DFT results

We ran PET-MAD-S 1.6 (machine-learned potential) on HgGeF6 [R-3] and found that its shear modulus (Hill average) is 11.21 GPa, its Young's modulus (Hill average) is 29.71 GPa, its elastic constant C11 is 43.05 GPa, its elastic constant C12 is 12.36 GPa, its elastic constant C13 is 24.57 GPa and its elastic constant C33 is 53.47 GPa.